We ran rev-vdW-DF2 on a neutral Pt-on-Br antisite in PtPBr in P3m1 (27-atom cell) and found that its density of states within about 0.4 eV of the Fermi level is 0.183 states/eV per atom.
We ran r2SCAN meta-GGA on ZrTiPt2Si4 in Pm and found that its density of states within about 0.4 eV of the Fermi level is 0.423 states/eV per atom.
When a neutral Pd vacancy in Pd in Fm-3m (27-atom cell) is calculated with DFT (PBEsol) (remark: doubtful), the density of states within about 0.4 eV of the Fermi level is 1.573 states/eV per atom.
When a neutral Al vacancy (site 3 of 5) in WMoAl10 in P312 (simulation box of 36 atoms) is calculated with DFT (PBE), the density of states within about 0.4 eV of the Fermi level is 0.286 states/eV per atom.
When CoPtNi2Si4 in Pm is calculated with DFT-LDA, the density of states within about 0.4 eV of the Fermi level is 0.297 states/eV per atom.
When substitutional N on the C site in Ge7C in P-43m (1-in-4 replacement) is calculated with GFN1-xTB (tight binding), the density of states within about 0.4 eV of the Fermi level is 0.174 states/eV per atom.
We ran DFT (PBEsol) on HfTiSiGe in Pm and found that its density of states within about 0.4 eV of the Fermi level is 0.357 states/eV per atom.
We ran DFT-LDA on substitutional Te on the Br site (next to 6 Sb) in Sb4As3Br3 in P-1 (1-in-9 replacement) and found that its density of states within about 0.4 eV of the Fermi level is 0.259 states/eV per atom.
We ran r2SCAN meta-GGA on Al substituting for Ga in InGaSe3 in R32 (1 in 6) (remark: doubtful: the average over energy may be far from the value at the Fermi level itself, and can even change the other way) and found that its density of states within about 0.4 eV of the Fermi level is 0.250 states/eV per atom.
We ran DFT (PBE) on B substituting for C in Zr2AlC MAX phase in P63/mmc (1 in 8) and found that its density of states within about 0.4 eV of the Fermi level is 0.442 states/eV per atom.
When substitutional As on the Se site in selenospinel CuRh2Se4 (12.5% As-doped) is calculated with DFT (PBEsol), the density of states within about 0.4 eV of the Fermi level is 0.349 states/eV per atom.
We ran r2SCAN meta-GGA on Mn9AgIr2N3 in P-3m1 and found that its density of states within about 0.4 eV of the Fermi level is 0.558 states/eV per atom, its spin polarisation near the Fermi level is -8.35 % and its largest spin moment on one atom is 3.502 μB.